Calculated properties

clean Si(111) 2×2 surface with Si adatoms, reaction PH3(g) → PH2* + H* (dissociative adsorption; PH2 goes to the Si rest atom and H to the Si adatom) at an adatom and the nearest rest atom (bare Si and bare Si), 1.54 nm² supercell | transition-state theory on HSE06-D3(BJ)//r2SCAN+rVV10 (remark: r2SCAN+rVV10 missed its lab check on barriers; the path was followed in a higher electronic state; the surface has already gained unpaired spins) | log10 of the rate constant of crossing the barrier in s⁻¹ (from the adsorbed state, 400 °C) 10.2 | log10 of the rate constant of crossing the barrier in s⁻¹ (from the adsorbed state, 600 °C) 10.6 | log10 of the rate constant of crossing the barrier in s⁻¹ (from the adsorbed state, 800 °C) 10.8 | log10 of the rate constant of crossing the barrier in s⁻¹ (from the adsorbed state, 1000 °C) 11.0
amorphous SiO2 with 4.1 Si-CH3 per nm², etch step (*O)3Si(CH3) + HF(g) + H2O(g) → (*O)3SiF + CH4(g) + H2O(g) (HF replacing CH3, with H2O as the proton's relay), site with one Si atom initially bonded to three O (1.62, 1.64, 1.67 Å) and one C (1.85 Å), 1.45 nm² surface cell | transition-state theory on rev-vdW-DF2//r2SCAN+rVV10 (remark: r2SCAN+rVV10 missed its lab check on barriers; a lower path may exist; may include the release of crowding strain; one patch of a glass that a learned potential made; one site of one small amorphous model) | log10 of the rate constant of crossing the barrier in s⁻¹ (from the adsorbed state, 25 °C) -25.2 | log10 of the rate constant of crossing the barrier in s⁻¹ (from the adsorbed state, 250 °C) -9.8 | log10 of the rate constant of crossing the barrier in s⁻¹ (from the adsorbed state, 600 °C) -1.6